Calculated properties

Within r2SCAN+rVV10, the reaction C2H2(g) → C2H2* (addition to dangling bonds; one C atom bonds to the bare site) at a bare C atom on otherwise hydrogen-terminated diamond (110) (a neighbouring C is H-terminated, 1.07 nm² supercell) is found to have a length of the new C-C bond in the product of 1.57 Å.